DFT results

We ran ωB97M-V//PBE0-D3(BJ) on the gas-phase reaction BH2Et → BHEt + H (remark: not checked against measurements) and found that its bond-breaking enthalpy at 298 K is 438.8 kJ/mol, its reaction free energy at 298 K and 1 bar is 403 kJ/mol, its reaction free energy at 500 K and 1 bar is 379 kJ/mol and its reaction free energy at 700 K and 1 bar is 353 kJ/mol.
We ran r2SCAN-D4//PBE0-D3(BJ) on the gas-phase reaction Ta(OH) → Ta + OH (remark: not checked against measurements; spin-orbit coupling is treated only roughly) and found that its bond-breaking enthalpy at 298 K is 453.8 kJ/mol.
When the gas-phase reaction InCl2(OEt) → InCl(OEt) + Cl is calculated with ωB97M(2)//PBE0-D3(BJ) (remark: not checked against measurements), the bond-breaking enthalpy at 298 K is 365.5 kJ/mol.
We ran r2SCAN-D4//PBE0-D3(BJ) on the gas-phase reaction AlFCl2 → AlCl2 + F (remark: not checked against measurements) and found that its bond-breaking enthalpy at 298 K is 626.3 kJ/mol.
When the gas-phase reaction Rh(OAc)3 → Rh(OAc)2 + OAc is calculated with ωB97M(2)//PBE0-D3(BJ) (remark: not checked against measurements), the bond-breaking enthalpy at 298 K is 318.3 kJ/mol.
We ran r2SCAN-D4//PBE0-D3(BJ) on the gas-phase reaction Sn(NH2)4 → Sn(NH2)3 + NH2 (remark: not checked against measurements) and found that its bond-breaking enthalpy at 298 K is 273.3 kJ/mol.
When the gas-phase reaction Ca(OtBu)2 → Ca(OtBu) + OtBu is calculated with CCSD(T)//PBE0-D3(BJ) (remark: not checked against measurements), the bond-breaking enthalpy at 298 K is 416.1 kJ/mol.
We ran PBE0-D3(BJ) on the gas-phase reaction Sc(OAc)3 → Sc(OAc)2 + OAc (remark: not checked against measurements) and found that its bond-breaking enthalpy at 298 K is 534.8 kJ/mol and its entropy of reaction at 298 K and 1 bar is 202 J/(mol K).
We ran PBE0-D3(BJ) on the gas-phase reaction InF3(PMe3) → InF3 + PMe3 (remark: this method missed its lab check) and found that its bond-breaking enthalpy at 298 K is 160.4 kJ/mol and its entropy of reaction at 298 K and 1 bar is 133 J/(mol K).
When the gas-phase reaction SiHBr3 → SiBr3 + H is calculated with PBE0-D3(BJ), the bond-breaking enthalpy at 298 K is 347.8 kJ/mol and the entropy of reaction at 298 K and 1 bar is 120 J/(mol K).
We ran PBE0-D3(BJ) on the gas-phase reaction In(acnac) → In + acnac (acnac: 4-methylamino-3-penten-2-onato) (remark: not checked against measurements; spin-orbit coupling is treated only roughly) and found that its bond-breaking enthalpy at 298 K is 337.1 kJ/mol and its entropy of reaction at 298 K and 1 bar is 144 J/(mol K).
We ran r2SCAN-D4//PBE0-D3(BJ) on the gas-phase reaction Rh(hfac)(chd) → Rh(hfac) + chd (chd: 1,3-cyclohexadiene, hfac: hexafluoroacetylacetonato) (remark: not checked against measurements; a ground state's spin is unsure) and found that its bond-breaking enthalpy at 298 K is 345.3 kJ/mol.